DFT results

r2SCAN run on substitutional nitrogen on the oxygen site in the vicinity of the polar-face 4H-SiC/SiO2 interface, 0.9 Å into the a-SiO2 from interface 1, (0001) Si face of 4H-SiC in contact with SiO2, bonded to 2 Si (remark: one site in one model; the same calculation in HSE06 missed its lab check) finished: transition level above valence band of 4H-SiC (0/-1) = 0.70 eV